Rb₂K₂LiAgAs₂ in #2
functional: vdW-DF
remark: doubtful: it includes the strain energy of another functional's geometry
alloy formation enthalpy from the P21/m parent compounds RbKLiAs and RbKAgAs: -11.59 meV atom⁻¹